First-principles data

Crystal  Case  Theory  Remark  Log10 of the diffusivity's Arrhenius prefactor in cm²/s (charge +1, 100 to 400 °C)
a-In-Ga-Zn-O (In:Ga:Zn = 1:3:2) containing an H_i defect  168-atom sample no. 4  HISS + transition-state theory with r2SCAN prefactors  a learned potential made the glass; the activation energy is too high, to judge by measurements  -1.2
H at an interstitial site in amorphous Ga-Zn oxide (Ga:Zn = 1:1 at. ratio)  162-atom sample no. 5  HISS + transition-state theory with r2SCAN prefactors  a learned potential made the glass; the activation energy is too high, to judge by measurements  -2.5